Simulation summary

periclase (MgO), scandium-scandium pair (Sc<sub>Mg</sub>–Sc<sub>Mg</sub>), charge 0, spin 1, about D2h symmetry, nucleus: Mg with 6 O at 2.08 to 2.15 Å, 2.95 Å from the atom with the most spin, mean of 4 alike; PBEsol on HSE06 geometries; ²⁵Mg quadrupolar coupling constant C<sub>Q</sub> -1.03 MHz; integrated spin magnetization in the atom's Voronoi volume 0.022 electrons